Relaxed structures from a DFT study of the reaction Mo((CH3)3CN)2(N(CH3)2)2* → Mo(CH3C(CH2)(CH3)N)((CH3)3CN)(N(CH3)2)2* + H* on Mo(321) precovered with 5.4 CH3 per nm²

They can include metastable forms and reference structures, such as a clean host or a free molecule. Learned potentials proposed many of the starting structures, and made any amorphous part.

A slab (C9H27Mo99), relaxed in rev-vdW-DF2 with the first 45 atoms held:
135
Lattice="13.6343 0 0 -5.9991 12.2436 0 0 0 27.5" pbc="T T F"
Mo 0 0 6
Mo 2.363 1.36 6
Mo 4.727 2.721 6
Mo 7.09 4.081 6
Mo 9.453 5.442 6
Mo -1.818 6.802 6
Mo 0.545 8.162 6
Mo 2.909 9.523 6
Mo 5.272 10.883 6
Mo 9.271 0.291 6.841
Mo 11.635 1.652 6.841
Mo 0.364 3.012 6.841
Mo 2.727 4.373 6.841
Mo 5.09 5.733 6.841
Mo 7.453 7.093 6.841
Mo -3.818 8.454 6.841
Mo -1.454 9.814 6.841
Mo 0.909 11.175 6.841
Mo 4.908 0.583 7.683
Mo 7.272 1.943 7.683
Mo 9.635 3.304 7.683
Mo -1.636 4.664 7.683
Mo 0.727 6.025 7.683
Mo 3.09 7.385 7.683
Mo 5.454 8.745 7.683
Mo 7.817 10.106 7.683
Mo -3.454 11.466 7.683
Mo 0.545 0.875 8.525
Mo 2.909 2.235 8.525
Mo 5.272 3.595 8.525
Mo 7.635 4.956 8.525
Mo 9.998 6.316 8.525
Mo -1.272 7.677 8.525
Mo 1.091 9.037 8.525
Mo 3.454 10.397 8.525
Mo 5.817 11.758 8.525
Mo 9.817 1.166 9.366
Mo 12.18 2.526 9.366
Mo 0.909 3.887 9.366
Mo 3.272 5.247 9.366
Mo 5.636 6.608 9.366
Mo 7.999 7.968 9.366
Mo -3.272 9.328 9.366
Mo -0.909 10.689 9.366
Mo 1.454 12.049 9.366
Mo 3.095 0.125 10.217
Mo 5.466 1.472 10.207
Mo 7.81 2.835 10.236
Mo 10.173 4.194 10.231
Mo -1.089 5.554 10.213
Mo 1.269 6.913 10.213
Mo 3.644 8.268 10.221
Mo 5.999 9.638 10.216
Mo -5.264 10.993 10.21
Mo 1.111 1.765 11.042
Mo 4.01 11.281 11.048
Mo 12.382 0.416 11.059
Mo 3.484 3.144 11.075
Mo 5.842 4.501 11.075
Mo 8.194 5.867 11.073
Mo -3.067 7.22 11.079
Mo -0.699 8.582 11.055
Mo 1.668 9.944 11.066
Mo 8.016 0.704 11.915
Mo 10.366 2.046 11.858
Mo -0.894 3.407 11.916
Mo 1.46 4.763 11.865
Mo 3.784 6.154 11.896
Mo 6.18 7.495 11.898
Mo 8.552 8.872 11.914
Mo -2.712 10.222 11.9
Mo -0.349 11.599 11.894
Mo 3.614 0.965 12.726
Mo 10.758 5.061 12.727
Mo 6.575 10.493 12.719
Mo 5.995 2.363 12.809
Mo 8.418 3.723 12.842
Mo -0.504 6.387 12.778
Mo 1.827 7.777 12.754
Mo 4.204 9.114 12.793
Mo -4.741 11.862 12.77
Mo 6.294 5.46 13.44
Mo 12.868 1.25 13.504
Mo 1.597 2.661 13.513
Mo 4.002 3.972 13.5
Mo -2.535 8.047 13.496
Mo -0.199 9.429 13.467
Mo 2.138 10.748 13.483
Mo 4.526 12.141 13.5
Mo 8.719 6.708 13.577
Mo 6.12 0.174 14.245
Mo 8.579 1.456 14.216
Mo -2.189 11.068 14.206
Mo 10.973 2.822 14.314
Mo -0.383 4.242 14.3
Mo 2.013 5.559 14.333
Mo -4.563 9.665 14.277
Mo 4.298 7.027 14.37
Mo 6.662 8.359 14.361
C 7.891 4.924 14.948
C 5.381 2.523 15.03
H 8.323 3.858 14.979
H 4.443 3.099 15.354
C 11.771 0.711 15.453
H 5.07 1.545 15.524
H 6.92 4.859 15.504
C -3.492 7.793 15.54
H 8.573 5.476 15.622
H 5.188 12.009 15.638
H 1.855 2.632 15.658
H 6.182 2.948 15.655
H 12.796 0.495 15.829
C 1.325 3.634 15.756
H -2.425 7.562 15.775
H 9.547 6.98 15.991
C 7.523 9.75 16.004
H 8.15 10.686 16.001
C -1.917 4.106 16.074
C 2.667 6.904 16.064
H 1.554 7.022 16.052
H 3.005 7.964 16.113
H 6.497 10.158 16.078
H 11.327 1.45 16.16
H 2.114 4.292 16.204
H 10.635 4.341 16.184
H -1.442 5.116 16.152
C 5.719 7.371 16.224
H -3.723 8.697 16.157
H 5.207 6.393 16.383
H 6.774 7.14 16.473
H 0.6 3.465 16.572
H -1.597 3.516 16.949
H 7.752 9.197 16.928
H 2.958 6.402 17
H 5.332 8.078 16.974
